Computed values

Formula, Space group, Case, Functional, Remark, Result
anatase TiO2, -, "nickel replacing titanium, net spin 1 μB at charge +1 and 0 μB at charge 0", DFT-HSE06, "the same atoms are lower as another defect; a lower electronic state was found; such barriers missed their lab check, and real ones can be far lower", "classical electron-capture energy barrier from the crossing of the configuration-coordinate curves, initial charge +1 0.55 eV"
ordered Hf0.5Zr0.5O2, "Pc, #7", "hafnium vacancy, net spin 1 μB at charge -3 and 0 μB at charge -4", DD-r²SCAN, "one charge is never the lowest (negative U); the carrier changes its orbital on the way; such barriers missed their lab check, and real ones can be far lower", "classical electron-capture energy barrier from the crossing of the configuration-coordinate curves, initial charge -3 1.04 eV; Marcus-theory energy barrier to electron capture, initial charge -3 1.00 eV"